DFT results

monoclinic Fe5Rh [C2/m] was studied in DFT (PBEsol), where its V/N equals 12 Å³ per atom.
Within HISS, the (100) surface plane of tetragonal ordered Ga0.4Al0.6Sb [I-4m2] (slab thickness = 8.7 Å) is found to have an ionization potential of 5.4 eV.